compound  symmetry  case  theory  remark  transition level above the bulk valence band (+1/0, at the core) [eV]  transition level above the bulk valence band (0/-1, at the core) [eV]  transition level above the bulk valence band (+2/+1, in the bulk) [eV]  transition level above the bulk valence band (+1/0, in the bulk) [eV]  transition level above the bulk valence band (0/-1, in the bulk) [eV]
silicon  Fd-3m  Ta interstitial at the vacancy-type Frank partial, Burgers vector 1/3⟨111⟩, line along ⟨110⟩, fault plane (111), core structure: 5/7 ring, with every atom fourfold, one defect per 15.4 Å of line  r2SCAN meta-GGA  not checked against measurements  0.26  0.50  0.13  0.27  0.65